Computed values

Calculations on FeRuV$_{2}$ (space group Pmma) (2 + 2 superlattice) with PBEsol yield an average bond length from Fe to its 8 closest atoms of 2.480 Å.